Simulation summary

compound  space group  system  theory  WF [eV]
(110) Zr2MoAu surface  P4/mmm  7.2 Å thick layer  r2SCAN+SOC  4.15
(100) In3Ga2Te5 surface  I4/mmm  8.6 Å thick layer  HSE  4.62
(001) TiTa5W6 surface  Immm  6.8 Å thick layer  r²SCAN  4.90
(100) La3Pd surface  Pnma  10.8 Å thick layer  rev-vdW-DF2  3.10
Hf2ZrC2N  P-3m1  (11-20) surface, 9.8 Å film  GAM  3.37
(100) ZrMoO4 surface  Cmmm  6.7 Å thick layer  r²SCAN  4.90
(100) Mo2PtPd6 surface  C2/m  11.0 Å thick layer  WC  4.45
(100) Ag8In2Sn surface  C2/m  14.3 Å thick layer  HSE  4.13